Simulation summary

Calculations on ordered Ba0.5Sr0.5TiO3 (space group Pmm2, #25) (uniaxially strained by +0.75% along [100]) with rigid-ion Morse (force field) (remark: doubtful) yield an energy relative to the unstrained structure of 0.313 meV atom⁻¹ and an applied uniaxial stress (σ > 0 for tension) of 1.057 GPa.